* C₁₈H₉F₄NO₂ in P1̄, no. 2: DFT-r2SCAN r2SCAN band gap without spin-orbit coupling 1.89 eV
* Rb₂HgCdCl₆ in I4/m, no. 87: DFT-r2SCAN r2SCAN band gap without spin-orbit coupling 1.66 eV
* AgAsO₂ in C2, no. 5: DFT-r2SCAN r2SCAN band gap without spin-orbit coupling 2.76 eV
* Cs2Cd2Te2Se in C2/m: DFT-r2SCAN r2SCAN band gap without spin-orbit coupling 1.83 eV
* SrB₂TeO₆ in R3̄, no. 148: DFT-r2SCAN r2SCAN band gap without spin-orbit coupling 3.29 eV
* Cu₂Se in P4₃2₁2, no. 96: DFT-r2SCAN r2SCAN band gap without spin-orbit coupling 0.58 eV; vs experiment: Cu2Se (phase not stated): band gap = 1.4 eV
* Cs₂CuBr₇ in I4/mmm, no. 139: DFT-r2SCAN r2SCAN band gap without spin-orbit coupling 0.60 eV
* Ca₃In₂Sb₄ in Pnnm, no. 58: DFT-r2SCAN r2SCAN band gap without spin-orbit coupling 0.25 eV